DFT-PBEsol run on LiCu3MnS4 (P-43m), neutral Cu-on-Mn antisite, 36-atom cell finished: net spin moment of the cell = 6.121 μB, largest spin moment on one atom = 2.381 μB
DFT-PBEsol run on MnFe3Ni (R3m), (11-20) surface, 7.3 Å film (remark: doubtful) finished: density of states within about 0.2 eV of the Fermi level = 1.382 states/eV per atom, spin polarisation near the Fermi level = -12.12 %, largest spin moment on one atom = 3.143 μB
vdW-DF2 run on LaCoPdSb2 (P4/nmm), (110) surface, 6.8 Å film (remark: doubtful: it includes the strain energy of another functional's geometry) finished: surface energy = 0.7 J/m²
EAM (force field) run on NiPd3Al4Pb4 (P-43m, No. 215) finished: volume = 23 Å³ per atom
DFT-r2SCAN run on Nb5Te (Cmmm, No. 65) finished: volume = 19 Å³ per atom
r²SCAN+D4 run on MgCu3Zn2 (P6_3/mmc, No. 194), (10-10) slab, 7.2 Å slab finished: surface energy = 1.7 J/m²
MACE-MPA-0 (machine-learned potential) run on CaLa5 (P4/mmm, No. 123) finished: volume = 38 Å³ per atom
WC run on LuSbO4 (P4/nbm, No. 125) finished: electron effective mass = 0.31 electron masses